DFT results

| Compound | Space group | Case | Method | Remark | Total spin moment per cell [μ_B] | Highest spin magnetic moment among all atomic sites [μ_B] |
|---|---|---|---|---|---|---|
| UV2O6 | #162 | Nb-for-vanadium substitution, 16.7% Nb substitution | PBEsol | - | 12 | 1.160 |
| HfPt3S8 | #12 | Al-for-Pt substitution (site 2 of 2), on 1 of 9 sublattice sites | HSE06+D3(BJ) | doubtful | 0.249 | 0.032 |